1T-titanium(IV) selenide, nanosheet, thickness 1 layer
functional: PBE+D3(BJ)
energy of formation: -1.00 eV/atom

PtNiGeSi (space group P21)
functional: AM05
remark: doubtful: it includes the strain energy of another functional's geometry
energy of formation: -0.34 eV/atom

YInTeSe (space group R3m)
functional: PBEsol
energy of formation: -1.12 eV/atom

indium monoantimonide-I
functional: PET-OMat-S (machine-learned potential)
energy of formation: -0.11 eV/atom
experiment: formation enthalpy -30.5 kJ/mol (cubic, 298 K)

alpha-trisilicon tetranitride
functional: PBE+D3
remark: doubtful: it includes the strain energy of another functional's geometry
energy of formation: -1.17 eV/atom
experiment: formation enthalpy -828.9 kJ/mol (α)

PbMnCl2I2 (space group P2/m)
functional: MACE-MPA-0+D3(BJ) (machine-learned potential)
energy of formation: -1.08 eV/atom

HfZr2Ti2N5 (space group C2/m)
functional: SCAN
remark: doubtful: it includes the strain energy of another functional's geometry
energy of formation: -1.95 eV/atom

TaWS4 (space group Cm), nanosheet, thickness 1 layer
functional: PET-OMAD-S (machine-learned potential)
remark: doubtful: it includes the strain energy of another functional's geometry
energy of formation: -1.01 eV/atom